Formula & Symmetry & Case & Theory & Result \\
\hline
Sm$_3$Cu$_4$Sn$_4$(114) surface & Immm, no. 71 & - & r2SCAN meta-GGA & work function Φ 3.93 eV \\
Zr6CoAs2 & P-62m & compare: mixture & DFT-LDA & computed LDA band gap 0.00 eV \\
NdNi2Ge2 & I4/mmm & (105) surface, no spin & r2SCAN meta-GGA & work function Φ 3.74 eV \\
HfZr$_4$C$_4$ & C2/m, no. 12 & - & r2SCAN meta-GGA & G 142 GPa; Young's modulus 339 GPa \\